Calculated properties

SrNb2V2O11 (Cc) / r2SCAN / formation energy from the elements -2.87 eV atom⁻¹
NiO3Ra (No. 194) / HSE06 / formation energy from the elements -1.68 eV atom⁻¹
Zn2Sb3As (P21/c) / r2SCAN / formation energy from the elements -0.12 eV atom⁻¹
Mo2P4O15 (P21) / r2SCAN+U / formation energy from the elements -2.28 eV atom⁻¹